DFT results

According to RPBE at r²SCAN's lattice, Cl on O's site next to Si on Zr's site in monoclinic ZrO2 [P21/c] (charge +1, at a 3-fold site of O, C1 symmetry) has a ⟨d(Si–O)⟩ over 2 O neighbors of the defect Si of 1.744 Å.